Formula & Space group & Functional & Result \\
\hline
Ba2YBiO6 & R-3, #148 & r²SCAN & density 7.00 g cm⁻³; decomposition energy (negative if stable) -92 meV per atom; crystal binding energy relative to isolated atoms 5.43 eV/atom \\
Dy4TcGa12 & Im-3m, #229 & r²SCAN & density 8.38 g cm⁻³; decomposition energy (negative if stable) 21 meV per atom; total density of states (TDOS) at EF 0.53 per eV per atom \\